reaction Ni(CH2CHCH2)2(g) → Ni(s) + 4/3 CH3CHCH2(g) + C2H2(g) by RPBE//rev-vdW-DF2 (remark: this method missed its lab check, putting depositions too far uphill) -> ΔE_rxn (electronic) 0.83 eV, free energy change of the reaction at 200 °C, 1 bar of each gas -0.33 eV, free energy change of the reaction at 300 °C, 1 bar of each gas -0.56 eV, free energy change of the reaction at 400 °C, 1 bar of each gas -0.78 eV